Calculated properties

| Compound | Space group | System | Theory | Result |
|---|---|---|---|---|
| CaAg2Se2 | P-3m1 | - | DFT (PBEsol) | second-order elastic constant C13 42.51 GPa; second-order elastic constant C33 89.62 GPa; second-order elastic constant C44 25.61 GPa; νH 0.324; polycrystalline P-wave velocity 3.876 km/s; polycrystalline transverse sound velocity 1.977 km/s |
| TlCl2Br | Cm | at 4.5 GPa | PBEsol+D3(BJ) | mean atomic volume 23.5 Å³/atom |
| Rb2SCl6 | Fm-3m | -0.5% axial strain in the [111] direction | PBEsol+D3(BJ) | elastic strain energy 0.066 meV/atom; uniaxial stress (+ tensile, − compressive) -0.175 GPa |
| NaAgAl2S2Te2 | C2 | - | DFT (PBEsol) | polycrystalline shear modulus in the Voigt-Reuss-Hill approximation 15.43 GPa; isotropic Young's modulus in the Voigt–Reuss–Hill (VRH) scheme 40.63 GPa; largest normal-mode wavenumber at the simulation cell's Brillouin-zone center 424.1 cm^-1; νH 0.317; polycrystalline P-wave velocity 3.743 km/s; polycrystalline transverse sound velocity 1.940 km/s |